First-principles data

| Crystal | Space group | System | Theory | Remark | Result | measured |
|---|---|---|---|---|---|---|
| orthorhombic boron carbide (B$_4$C) | No. 36 | (111) surface plane | r2SCAN | may be polar | surface energy 3.6 J/m2 | - |
| Nb6MnPd | Pm-3 | - | r2SCAN | - | largest atomic moment 3.28 μB; magnetisation 0.00 T; size of the spin polarisation at Fermi level 0.00 %; lead of parallel spins over the best other order -47 meV per magnetic atom | - |
| Y2RuO7 | P21 | - | r2SCAN+rVV10 | - | energy of formation -2.4 eV/atom | - |
| tetragonal VThO$_4$ | No. 88 | (112) surface plane | r2SCAN | - | ionization energy 4.4 eV | - |
| orthorhombic AlCdSbSe | No. 31 | - | r2SCAN+rVV10 | - | volume 29 Å³/atom | - |
| orthorhombic InYN$_2$ | No. 62 | - | r2SCAN | - | energy of formation -0.9 eV/atom | - |
| orthorhombic CrMnNaO$_4$ | No. 74 | - | r2SCAN+U | - | net moment 0.9 μB/atom | - |
| Hg5GaP2O | I212121 | - | r2SCAN+rVV10 | - | net moment 0.0 μB/atom | - |
| InGaV2O6 | C2/m | - | r2SCAN+U | - | energy of formation -2.2 eV/atom | - |
| monoclinic Ti$_3$YN$_5$ | No. 12 | - | r2SCAN | - | energy of formation -1.8 eV/atom | - |
| tetragonal CoFeB | No. 127 | - | revTPSS | - | largest atomic moment 1.99 μB; magnetisation 1.41 T; size of the spin polarisation at Fermi level 44 %; lead of parallel spins over the best other order 43 meV per magnetic atom | - |
| orthorhombic MoScAgO$_5$ | No. 64 | - | PET-MAD, harmonic, on a structure that the potential relaxed and DFT didn't | - | lowest optical phonon at Γ (negative if imaginary) by a learned potential -24 cm⁻¹; highest phonon at Γ without the LO shift by a learned potential 948 cm⁻¹; lowest phonon among the waves that double the cell (negative if imaginary) by a learned potential -10 cm⁻¹; most imaginary phonon (negative, or 0 if there is none) by a learned potential -24 cm⁻¹; top of the phonon spectrum by a learned potential 967 cm⁻¹ | - |
| LiSr3RuO6 | R-3c | - | r2SCAN | - | net moment 0.0 μB/atom | - |
| NbFe2 | Fd-3m | - | r2SCAN | - | largest atomic moment 2.50 μB; magnetisation 1.26 T; size of the spin polarisation at Fermi level 47 %; lead of parallel spins over the best other order 18 meV per magnetic atom | - |
| orthorhombic perovskite strontium hafnate | No. 62 | - | r2SCAN | - | shear modulus 97 GPa; Young's modulus 243 GPa | shear modulus = 87.9 GPa (orthorhombic perovskite, ceramic, 298 K, 91% dense, ultrasonic pulse-echo), Young's modulus = 220 GPa (orthorhombic perovskite, ceramic, 298 K, 91% dense, ultrasonic pulse-echo) |
| orthorhombic manganese(II) oxide (MnO) | No. 29 | - | r2SCAN+U | - | largest atomic moment 4.00 μB; magnetisation 0.00 T; lead of parallel spins over the best other order -129 meV per magnetic atom | MnO (Fm-3m): ordered moment = 4.79 μB (for Mn) |
| orthorhombic AcS$_2$ | No. 62 | - | GW (G0W0 from r2SCAN) | - | theoretical band gap 2.0 eV | - |
| cubic Mn$_{23}$Ti$_6$ | No. 225 | - | r2SCAN | - | volume 14 Å³/atom | - |
| VPd5S | P4/mmm | - | r2SCAN | - | bulk modulus 159 GPa | - |
| monoclinic VBiSiO$_6$ | No. 14 | - | r2SCAN+rVV10 | - | energy of formation -2.4 eV/atom | - |
| orthorhombic PtSiS | No. 29 | - | r2SCAN | - | theoretical band gap 1.4 eV | - |
| monoclinic TiPdCoO$_6$ | No. 13 | - | r2SCAN+U | - | density 5.54 g/cm³ | - |
| monoclinic Cu$_2$YLaTe$_5$ | No. 10 | spin-restricted | r2SCAN+rVV10 | - | volume 26 Å³/atom | - |
| monoclinic K$_4$BN$_2$Cl | No. 4 | - | r2SCAN | - | theoretical band gap 0.9 eV | - |